Calculated properties

tetragonal FeCoNi intermetallic (I4mm), +2% biaxial strain in the (100) plane by DFT (PBE) -> density of states within about 0.2 eV of the Fermi energy 1.099 states/eV per atom, average vF 2.615 10⁵ m/s, spin polarization near the Fermi level -70.66 %, highest spin magnetic moment among all atomic sites 2.660 Bohr magnetons, strain energy 7.475 meV per atom, mean in-plane stress σ∥ (positive = tensile) 5.993 GPa